Calculations on a Si dangling bond (backed by two Si and one O) with added Br near the interface of HfO2/SiO2 on Si(001) (0.6 Å into the Si from interface 1, the upper (001) face of Si against SiO2) with HSE (remark: one site in one model) yield a net spin polarization N↑ − N↓ in charge state 0 of 0.00 μ_B, a Br–Si bond length, the shortest bond of the Br atom, in charge state 0 of 2.243 Å and a net atomic charge on the Br atom from IAO population analysis, charge state 0 of -0.20 e.
Calculations on chlorine atom replacing selenium in a free-standing 2H-WSe₂ monolayer with HSE (remark: such sites, shapes and spins missed their lab check) yield a spin magnetic moment per supercell, charge state -1 of 0.0 μ_B, a nearest-neighbor Cl–W distance in charge state -1 of 2.56 Å and a Cl Bader charge, charge state -1 of -0.58 e.